Simulation summary

Sc substituting for one Mo atom at a depth of 4.6 Å in Mo(100) | r2SCAN+rVV10 on rescaled rev-vdW-DF2 geometries (remark: the same calculation in rev-vdW-DF2 missed its lab check on pure metals) | substitution energy (Sc taken from solid Sc, Mo returned to solid Mo): 0.50 eV
Si-terminated C49-TiSi2(021) with one Ti atom 1.3 Å below the surface replaced by Mg, a < c < b, off-site Mg after relaxation | r2SCAN+rVV10 on rescaled rev-vdW-DF2 geometries (remark: the same calculation in rev-vdW-DF2 missed its lab check on pure metals; the real surface would probably be partly covered by its own adatoms) | substitution energy (Mg taken from solid Mg, Ti returned to solid Ti): 1.92 eV | segregation energy (from the like site 4.5 Å deep, negative if this site is favored): -1.10 eV
ferromagnetic Ni(111) with one Ni atom at a depth of 2.0 Å replaced by Hf | RPBE on rescaled rev-vdW-DF2 geometries (remark: the same calculation in rev-vdW-DF2 missed its lab check on pure metals) | substitution energy (Hf taken from solid Hf, Ni returned to ferromagnetic solid Ni): -1.39 eV | segregation energy (from the like site 4.0 Å deep, negative if this site is favored): -0.30 eV
Pd in place of one Ru atom 0.7 Å below the Ru(10-10) surface | RPBE on rescaled rev-vdW-DF2 geometries (remark: the same calculation in rev-vdW-DF2 missed its lab check on pure metals) | substitution energy (Pd taken from solid Pd, Ru returned to solid Ru): 0.07 eV | segregation energy (from the like site 4.6 Å deep, negative if this site is favored): -0.41 eV
Ir-substituted Pt(111) (one host atom replaced in the top layer) | BEEF-vdW on rescaled rev-vdW-DF2 geometries (remark: the same calculation in rev-vdW-DF2 missed its lab check on pure metals) | substitution energy (Ir taken from solid Ir, Pt returned to solid Pt): 0.66 eV | segregation energy (from the like site 4.6 Å deep, negative if this site is favored): 0.42 eV
N-terminated (10-11) surface of epsilon-phase TaN containing one Pt-on-Ta point defect at a depth of 3.3 Å | r2SCAN+rVV10 on rescaled rev-vdW-DF2 geometries (remark: the same calculation in rev-vdW-DF2 missed its lab check on pure metals) | substitution energy (Pt taken from solid Pt, Ta returned to solid Ta): 4.09 eV
In on Hf's site in amorphous Hf41Si11N48, mean over sites | r²SCAN (remark: not checked against measurements; a learned potential made the glass) | substitution energy (against bulk In and bulk Hf): 3.65 eV
δ-Ni2Si(100) slab in which one Si atom 3.1 Å below the Ni-terminated surface is replaced by Pd, c > a > b cell setting | r2SCAN+rVV10 on rescaled rev-vdW-DF2 geometries (remark: the same calculation in rev-vdW-DF2 missed its lab check on pure metals; the clean slab may be magnetic; a whole plane shifted sideways, so it may depend on the slab's size) | substitution energy (Pd taken from solid Pd, Si returned to solid Si): 2.50 eV
titanium incorporated at one Si lattice site 5.3 Å beneath the ZrSi2(021) surface (Si-terminated), c < a < b setting, Ti moves off the lattice site on relaxation | RPBE on rescaled rev-vdW-DF2 geometries (remark: the same calculation in rev-vdW-DF2 missed its lab check on pure metals) | substitution energy (Ti taken from solid Ti, Si returned to solid Si): 1.80 eV
substitutional Ge at the Ti site 3.1 Å below the Si/Ti-terminated TiSi(210) surface, axis convention b < c < a, Ge does not stay on the substitutional site | rev-vdW-DF2 (remark: this method missed its lab check on pure metals) | substitution energy (Ge taken from solid Ge, Ti returned to solid Ti): 3.37 eV | segregation energy (from the like site 5.1 Å deep, negative if this site is favored): -0.69 eV
Zr in place of one Co atom 4.3 Å below the Co/Si-terminated CoSi(100) surface | BEEF-vdW on rescaled rev-vdW-DF2 geometries (remark: the same calculation in rev-vdW-DF2 missed its lab check on pure metals; the clean slab may be magnetic) | substitution energy (Zr taken from solid Zr, Co returned to ferromagnetic solid Co): 2.89 eV
beryllium in place of an tantalum atom in amorphous TaC, site-averaged | RPBE on r2SCAN geometries (remark: not checked against measurements; a learned potential made the glass) | substitution energy (against bulk Be and bulk Ta): 2.07 eV
Zr substituting for one Ti atom at a depth of 2.2 Å in Ti(0001) | RPBE on rescaled rev-vdW-DF2 geometries (remark: the same calculation in rev-vdW-DF2 missed its lab check on pure metals; magnetic, but relaxed without spin) | substitution energy (Zr taken from solid Zr, Ti returned to solid Ti): 0.25 eV | segregation energy (from the like site 4.5 Å deep, negative if this site is favored): 0.07 eV
Al3Ti(110) slab with one Rh atom substituted at the Ti site 4.0 Å below its Al-terminated surface | BEEF-vdW on rescaled rev-vdW-DF2 geometries (remark: the same calculation in rev-vdW-DF2 missed its lab check on pure metals) | substitution energy (Rh taken from solid Rh, Ti returned to solid Ti): -0.56 eV
gallium in place of an zirconium atom in amorphous Cu50Zr50, site-averaged | PBEsol on r2SCAN geometries (remark: not checked against measurements; a learned potential made the glass; only 1 site gave a value) | substitution energy (against bulk Ga and bulk Zr): -0.41 eV
Ir in place of one Co atom 4.1 Å below the Al/Co-terminated CoAl(110) surface | r2SCAN+rVV10 on rescaled rev-vdW-DF2 geometries (remark: the same calculation in rev-vdW-DF2 missed its lab check on pure metals; the slab may have a lower magnetic state) | substitution energy (Ir taken from solid Ir, Co returned to ferromagnetic solid Co): -0.87 eV